Task: estimate the r²SCAN result for Mg6Sn5Bi (space group Immm).
Answer: formation enthalpy -0.1 eV/atom